| Compound | Case | Method | Remark | NQCC C_Q for ¹⁷O [MHz] |
|---|---|---|---|---|
| amorphous InGaZnO₄ cooled from the melt at 270 K/ps | O atom (bonded to 1 In, 1 Ga and 2 Zn; 3.22 Å from the defect) at interstitial H (charge -1; as H on metal; nearest metals Zn at 1.7 Å, Zn at 1.7 Å, Zn at 2.4 Å, Zn at 2.5 Å and Zn at 3.0 Å) | HSE06 on r2SCAN geometries | such values missed their lab check; a learned potential made the glass; usually not the lowest form at this charge; the sign means little, as η is near 1 | 3.37 |